Simulation summary

SrMg3(CO3)4 [R32]
functional: r²SCAN
remark: signs depend on the cell's orientation
d11: 6.8 pC/N
d14: -12.9 pC/N

SrGe3Se4 [Pm]
functional: r2SCAN+rVV10 and r2SCAN
remark: signs depend on the cell's orientation
d11: 1.1 pC/N
d12: -0.7 pC/N
d13: -8.2 pC/N
d15: 3.8 pC/N
d24: 0.7 pC/N
d26: -3.4 pC/N

CdZn4Te5 [P3m1]
functional: r2SCAN+rVV10 and r2SCAN
remark: signs depend on the cell's orientation
d15: -1.5 pC/N
d22: 1.2 pC/N
d31: -0.1 pC/N
d33: -0.6 pC/N

CH5FO4PSc [P212121]
functional: r2SCAN+rVV10 and r2SCAN
remark: signs depend on the cell's orientation
d14: -1.3 pC/N
d25: -6.0 pC/N
d36: -4.0 pC/N